## SrSnS2 (Pmn21, no. 31)
HSE06 results
theoretical band gap: 1.08 eV

## CaGaSiH (P3m1, no. 156)
HSE06 results
theoretical band gap: 0.76 eV

## La8Ru2Zn (C2/m, no. 12)
r2SCAN results
theoretical band gap: 0.00 eV

## LiMnO4·3H2O (P63mc, no. 186)
HSE06 results
theoretical band gap: 3.46 eV